First-principles data

An O atom (in a molecule with no bond to the surface; bonded to H and C; donating an H bond to O) of intact adsorbed EtCOOH on hydroxylated α-Al2O3(0001), with 15.3 bridging OH per nm² (coverage 0.73 per nm²) was studied in HSE06 ΔSCF on r2SCAN+rVV10 geometries, where its EB(O 1s) (adsorbate-free surface E_vac = 0, calibrated to one experimental line) equals 537.50 eV and its O 1s binding energy shift relative to the substrate peak equals 3.34 eV.
Within r2SCAN ΔSCF on r2SCAN+rVV10 geometries, a surface O atom (bonded to 3 Hf, and to Ti of the adsorbate; 3.2 Å below the adsorbate-free surface's top heavy atom) beside intact adsorbed TiCl4 on amorphous HfO2 surface at a coverage of 6.7 F atoms per nm² (areal coverage of 0.84 per square nanometer) (remark: its lab check passed, but had no case like this; one small patch, and a learned potential made the glass; the surface is metastable, as it has a lower form; a bond of the surface opens) is found to have an EB(O 1s) (adsorbate-free surface E_vac = 0, calibrated to one experimental line) of 535.91 eV, an O 1s binding energy shift relative to the substrate peak of 0.28 eV, an initial-state contribution to the substrate-referenced oxygen 1s binding-energy shift of 0.53 eV and an O 1s XPS shift due to final-state effects, measured from the substrate's own peak of -0.25 eV.
A surface O atom (bonded to H and Si, and to Al of the adsorbate; donating an H bond to O; 0.1 Å below the adsorbate-free surface's top heavy atom) beside intact adsorbed AlI3 on hydroxylated α-cristobalite SiO2(101) (single silanols, 4.9 OH/nm²) (areal coverage of 0.61 per square nanometer) was studied in PBEsol ΔSCF on r2SCAN+rVV10 geometries (remark: its lab check passed, but had no case like this), where its EB(O 1s) (adsorbate-free surface E_vac = 0, calibrated to one experimental line) equals 539.74 eV and its O 1s binding energy shift relative to the substrate peak equals 1.80 eV.